## (101)-oriented α-cristobalite SiO2 with a single-silanol surface concentration of 4.9 × 10¹⁴ cm⁻², C atom (in C2H6Al; bonded to 3 H and Al; one of 2 alike) of the adsorbed product of the step O-SiMe3* + Al2Me6 → O-Al2Me5* + SiMe4 (earlier: SiMe3(NMe2) binds at O-H and loses NMe2 as HNMe2), at a coverage of 0.61/nm²
PBEsol ΔSCF on r²SCAN+rVV10 geometries results
remark: its lab check passed, but had no case like this; the product may have lower forms
EB(C 1s) (adsorbate-free surface E_vac = 0, calibrated to one experimental line): 289.02 eV